| crystal | theory | remark | work per unit area to separate the interface into two free surfaces [J m⁻²] |
|---|---|---|---|
| P21/m Nb2Se3(10-1) on P4mm BaTiO3(110) | r2SCAN+rVV10 | this method failed a lab check: work of separation | 0.69 |